Simulation summary

Within HSE06 hybrid DFT, rutile GeO2 in P4_2/mnm is found to have an on-site force constant of O along the softest direction of 7.9 eV/Å², an on-site force constant of O along the intermediate principal axis of 22.5 eV/Å² and an O self-force constant along the stiffest principal axis of 30.4 eV/Å².
O substituting for P (O(P)) in 3C-GaP (in the q = +1 charge state) was studied in r2SCAN meta-GGA, where its on-site force constant of O along the softest direction equals 4.0 eV/Å², its on-site force constant of O along the intermediate principal axis equals 10.0 eV/Å² and its O self-force constant along the stiffest principal axis equals 10.0 eV/Å².